Calculated properties

formula	space group	case	functional	remark	result
TmCuAs2	P4/nmm	(001) surface, ending in half a plane of As over Tm	r2SCAN meta-GGA	-	E_surf 1.0 J/m²
GaTeCl	Pnnm	H_{i}, in the growth that favours it most	r²SCAN+rVV10 with HSE06 band edges	-	formation energy with the Fermi level at midgap 1.78 eV
Ca6Sb2AsP	P21/c	Va_{P}	r²SCAN+rVV10 with HSE06 band edges	further charges may be stable	unpaired electron number in the q = +3 state 0.00; unpaired electron number in the q = +2 state 1; unpaired electron number in the q = +1 state 0.00
vysotskite (PdS)	P42/m	interstitial S	r²SCAN with HSE06 band edges	-	(2+/+) double donor level above the valence band 0.79 eV; (2+/+) double donor level below the conduction band 0.06 eV; (+/0) donor level above the valence band 0.83 eV; (+/0) donor level below the conduction band 0.02 eV
CrSnSe4	C2/m	-	r²SCAN+rVV10	-	D(E_F) with spin-orbit interaction 0.49 per eV per atom
AgScSe2	P-3m1	interstitial Se	r²SCAN with HSE06 band edges	-	(+/0) donor level above the valence band 0.11 eV; (+/0) donor level below the conduction band 1.41 eV; (0/2-) transition level above the valence band 1.19 eV; (0/2-) transition level below the conduction band 0.33 eV
As2Se3	P21/m	-	HSE06 hybrid DFT	-	calculated energy band gap of an isolated layer 1.30 eV
CrVMoO7	P-1	(010) surface, ending in O over CrO2	r²SCAN+U	-	filled surface-state level above E_v 0.11 eV; depth of empty surface states below the conduction band minimum 0.12 eV; direction-averaged surface stress (tensile positive) 0.8 N/m
(112)-oriented ScCrPd6 surface	P4/mmm	outermost layer ScCrPd6, subsurface ScCrPd6	r2SCAN meta-GGA	-	sphere-integrated magnetisation of the outermost chromium atoms 3.70 μ_B
BaBiO2Cl	Cmcm	(010) surface, ending in Cl over Ba	r2SCAN meta-GGA	-	E_surf 0.3 J/m²
YBO2Se	Cmc21	Se_{O}, site 4a at 0 0.12 0.52	r²SCAN with HSE06 band edges	-	(+/0) donor level above the valence band 0.70 eV; (+/0) donor level below the conduction band 2.58 eV; (0/-) acceptor level above the valence band 3.05 eV; (0/-) acceptor level below the conduction band 0.23 eV
(010)-oriented La2W2O9 surface	P-1	outermost layer 2 O, subsurface La, from the bulk band edges	HSE06 hybrid DFT	-	ionization potential 7.6 eV
PrRh2P2	P4/nmm	(100) surface, ending in PrRh2P2 over PrRh2P2	r2SCAN meta-GGA	-	Δz of surface Pr (positive away from the slab center) -0.02 Å
CuNbO3	P21/c	(100) surface, ending in O over CuNbO, from the bulk band edges	HSE06 hybrid DFT	-	ionization potential 6.1 eV
TaNb4	I4/m	-	r2SCAN meta-GGA	-	D(E_F) with spin-orbit interaction 1.35 per eV per atom; E_coh with spin-orbit coupling 6.59 eV atom⁻¹
(010)-oriented ScInS3 surface	Cmc21	outermost layer S, subsurface InS, from the bulk band edges	HSE06 hybrid DFT	-	E_vac − E_CBM 4.2 eV
(010)-oriented triclinic Sr2V2O7 surface	-	outermost layer O, subsurface 2 O	r2SCAN meta-GGA	-	Δz of surface O (positive away from the slab center) 0.04 Å
alpha-quartz SiO2	P3221	Al on Si's site next to S on O's site	PBE0	-	(2+/+) double donor level above the valence band 2.00 eV; (+/0) donor level above the valence band 2.20 eV; (0/-) acceptor level above the valence band 3.41 eV
monoclinic ZrO2	P21/c	Si_{Zr}-Si_{Zr}	PBE0	-	(+/0) donor level above the valence band 1.29 eV
ZnSnSb2	I-42d	Al on Zn's site, in the growth that favours it most	r²SCAN+rVV10 with HSE06 band edges	-	formation energy with the Fermi level at midgap 0.35 eV
Ag2Al2TeSe3	C2	Si_{Al}	HSE06 hybrid DFT	-	(+/-) transition level above the valence band 1.95 eV; (+/-) transition level below the conduction band 0.24 eV
Sb1.75Y0.25S3	Pnma	random alloy	HSE06 hybrid DFT	-	calculated band gap in the presence of spin-orbit coupling 2.07 eV; calculated direct band gap 2.13 eV
(01-18)-oriented MgHgS2 surface	R3m	outermost layer HgS (out of MgHgS2), subsurface MgHgS2, from the bulk band edges	HSE06 hybrid DFT	-	ionization potential 6.6 eV
Ba2SrTeO6	C2/m	(001) surface, ending in half a plane of Sr over O, from the bulk band edges	HSE06 hybrid DFT	-	E_vac − E_CBM -1.3 eV